DFT results

Formula; Symmetry; System; Method; Remark; Hole mass (harmonic mean over directions) [m_e]
lead zirconium titanium oxide (Pb2ZrTiO6); Pmm2; -1.6% biaxial strain in the (001) plane; PBEsol; doubtful; 0.498